{"compound": "AgBiFe2O6(O2)", "space_group": "P1", "method": "PBEsol+U", "largest longitudinal component of the piezoelectric stress tensor in any direction [C/m²]": 2.73, "maximum longitudinal piezoelectric strain constant [pC/N]": 30.0, "largest shear piezoelectric strain coefficient [pC/N]": 50.4, "hydrostatic charge coefficient dh (absolute value) [pC/N]": 13.9, "longitudinal g_max [mV m/N]": 79.6, "largest squared thickness coupling factor [%]": 17.3}